DFT results

- MgO (space group Fm-3m), Se on O's site, neutral: DFT (r2SCAN) off-center displacement of Se 0.00 Å
- wurtzite ZnO (space group P63mc), Se on O's site, neutral: DFT (r2SCAN) off-center displacement of Se 0.05 Å
- beta-Ga2O3 (space group C2/m), Se on O's site, threefold (two octahedral Ga neighbors) O site, neutral: DFT (r2SCAN) off-center displacement of Se 0.48 Å
- wurtzite AlN (space group P63mc), Se on N's site, charge +1: DFT (r2SCAN) off-center displacement of Se 0.10 Å